DFT results

Compound & Space group & System & Method & Remark & Result \\
\hline
MgNiZn11 & P-1 & Ga substituting for Zn (next to 10 Zn), 1 in 22 & LDA & - & density of states within about 0.4 eV of the Fermi level 0.307 states/eV per atom \\
Co4Ga3Sn & R-3m & neutral Co vacancy (next to 6 Co, 7 Ga and 1 Sn), 32-atom cell, from the pure elements & SevenNet-0 (machine-learned potential) & - & formation energy 0.09 eV \\
ordered Sn$_{0.2}$Si$_{0.8}$ & Imma & - & r²SCAN & - & lattice constant a 3.997 Å; lattice constant b 4.000 Å; lattice constant c 28.46 Å \\
Ag1 Hf1 Ta1 & P4/nmm & Mo$_{\mathrm{Ta}}$ defect, site fraction 1/8 & optB88-vdW & doubtful: it includes the strain energy of another functional's geometry & substitution energy -0.29 eV \\